isolated slab with 8 metal-atom layers built from bulk ferroelectric Pca21 Hf0.5Zr0.5O2 in the (011) orientation, P ∥ c, alt. Hf/Zr planes, O swapped for 2 F on both sides, 2× per side per 37 Å² / r2SCAN+rVV10 (remark: not checked against measurements) / film-center polar displacement along the bulk polar direction divided by the bulk polar displacement 65 % / magnitude of the cation off-centring relative to the anions, parallel to the surface, at the centre of the film 0.196 Å / mid-slab polar offset of cations from anions in the direction of the positive surface 0.069 Å